Simulation summary

crystal; symmetry; system; theory; remark; result
hexagonal ReB2; P63/mmc; (0001) top surface, current in that plane and perpendicular to [11-20], single crystal with fully diffuse surfaces; r2SCAN + a Boltzmann size-effect model; "not checked against measurements; its bulk resistivity comes from a calculation that missed its lab check"; "ρ_film (5 nm, 295 K) 22.1 μΩ cm; ρ_film (10 nm, 295 K) 18.1 μΩ cm; ρ_film (20 nm, 295 K) 15.6 μΩ cm"
ZB InP; -; Si_i defect, charge state +2, free-carrier scattering neglected, defect concentration 1 × 10²⁰ cm⁻³; HSE06 (partly with r2SCAN force constants) + T-matrix and Boltzmann transport; "the same calculation in r2SCAN missed its lab check on dopants that give free carriers; the defect's scattering is probably a little low"; "average rate of phonon scattering by defects at 0.5 THz from bond-stiffness changes alone 0.0061 ns⁻¹; average rate of phonon scattering by defects at 1 THz from bond-stiffness changes alone 0.46 ns⁻¹; average rate of phonon scattering by defects at 1.5 THz from bond-stiffness changes alone 11 ns⁻¹; average rate of phonon scattering by defects at 2 THz from bond-stiffness changes alone 62 ns⁻¹; average rate of phonon scattering by defects at 3 THz from bond-stiffness changes alone 110 ns⁻¹"
reaction Ru(acac)2(CO)2* → Ru(acac)(CO)2* + acac* on Ru(10-15); -; acac: acetylacetonate; RPBE//rev-vdW-DF2; DFT didn't follow the whole path; TS energy vs. gas-phase reactant 0.25 eV
a-InGaZnO (In:Ga:Zn = 4:2:3); -; "In atom (with a share of the trapped electrons; neighbours O at 2.13, 2.23, 2.25 and 2.27 Å; nearest metal Zn at 2.78 Å; 1.54 Å from the defect) at an O vacancy holding one H (charge -1; as H on metal; the missing O was bonded to 2 In and 2 Ga; nearest metals In at 1.5 Å, Zn at 1.7 Å, In at 2.3 Å, Ga at 2.8 Å and Ga at 3.7 Å)"; r2SCAN; "such values missed their lab check, which had only other elements; a learned potential made the glass; metals trap two of the electrons, and in HSE06 such forms are almost never as stable as charge +1"; "¹¹⁵In NMR quadrupolar coupling parameter C_Q 243 MHz; electric field gradient asymmetry parameter 0.15"
gaseous SiCl2BrI; -; name: bromodichloroiodosilane; PBE0-D3(BJ)//ωB97X-D3(BJ); not checked against measurements; "adiabatic electron affinity (AEA) 1.42 eV; VDE of the anion 2.84 eV"
structurally rearranged, initially clean (001) face of monoclinic HfO2 with 11.4 oxygen atoms per square nanometer each replaced by 2 F; -; 1.05 nm² supercell; r2SCAN+rVV10; a rebuilt layer, which a real surface needn't reach; "mean Bader charge of added F bonded to 2 Hf -0.76 e; d(F-Hf), mean for added F bonded to 2 Hf 2.104 angstrom"
bare TiN(100) slab; -; "reaction HfCl4 → HfCl3* + Cl* at a full inhibitor layer of acetylacetone (enol) (bound by Hacac → C5H7O2* + ½ H2; 3.4 per nm²), less one molecule per cell,, surface cell area 1.78 nm²"; r2SCAN+rVV10; -; "q_B(reacting Ti, TS) from Bader charge analysis 1.88 e; q_B(reacting N, TS) from Bader charge analysis -1.85 e; q_B(reacting Hf, TS) from Bader charge analysis 2.50 e; q_B(reacting Cl, TS) from Bader charge analysis -0.74 e"
an adlayer of SiH on Si-terminated IrSi(011) (axes b < a < c); -; 1.57 nm² cell; optB88-vdW//rev-vdW-DF2; "not checked against measurements; at best metastable in rev-vdW-DF2"; "mean formation energy per adsorbate at 5.1 per nm², against SiH4(g) and H2(g) -1.05 eV; mean formation energy per adsorbate at 10.2 per nm², against SiH4(g) and H2(g) -0.55 eV"
amorphous SiO2 with 4.1 OH per nm²; -; "reaction O-[C3H9Si]* + Mo(NtBu)2(NMe2)2 → O-Mo(NtBu)2(NMe2)* + [C3H9Si]NMe2 (Mo(NtBu)2(NMe2)2 = bis(tert-butylimido)bis(dimethylamido)molybdenum) at a full inhibitor layer of (dimethylamino)trimethylsilane (bound by SiMe3(NMe2) + H* → SiC3H9* + C2H7N; 2.8 per nm²), less one molecule per cell,, 1.45 nm² cell"; optB88-vdW//r2SCAN+rVV10; "not checked against measurements; one patch of a glass that a learned potential made; the slab has a lower form"; "energy of the adsorbed products relative to the separated reactants 0.69 eV; overall energy change of reaction from isolated reactants to isolated products 0.33 eV"
bare W(110); -; "reaction Hf(NMe2)4 → Hf(NMe2)3* + NMe2* (Hf(NMe2)4 = tetrakis(dimethylamido)hafnium) at a full inhibitor layer of butyl(dimethylamino)dimethylsilane (bound by SiMe2(nBu)(NMe2) → SiC8H20N* + ½ H2; 2.0 per nm²), less one molecule per cell,, 1.48 nm² cell"; optB88-vdW//r2SCAN+rVV10; "not checked against measurements; from a constrained structure, not a true saddle; the top may be a constrained point on the way into the layer"; "transition-state energy referenced to the reactants at infinite separation -0.46 eV; ΔE‡ shift of the TS level by the inhibitor (inhibited − uninhibited, best site on each) 2.50 eV"
a-InGaZnO4 model prepared by cooling at 270 K/ps; -; "O atom (bonded to 2 In and 2 Ga; 3.58 Å from the defect) at interstitial H (charge +1; as a hydroxyl; nearest metals Zn at 2.3 Å, In at 2.6 Å, Ga at 2.6 Å, Zn at 2.7 Å and In at 3.0 Å)"; LAK on r2SCAN geometries; "such values missed their lab check; a learned potential made the glass"; ¹⁷O QCC (C_Q) 4.22 MHz
SiMe3(NMe2) adsorbed on bare In0.5Ga0.5As(110); -; coverage 0.69 per nm², intact; r2SCAN+rVV10; "this method missed its lab check; the alloy is an ordered stand-in"; electronic adsorption energy ΔE_ads, exothermic negative -1.15 eV